HSE06 ΔSCF on r²SCAN+rVV10 geometries run on pristine monoclinic HfO2(-111), surface Hf atom (bonded to 6 O, and to F of the adsorbate; 1.1 Å below the adsorbate-free surface's top heavy atom) beside intact adsorbed CF4, coverage 0.76 per nm² (remark: its lab check passed, but had no case like this; less sure for a transition metal in a compound) finished: XPS chemical shift of Hf 4f7/2 from the substrate component = 0.33 eV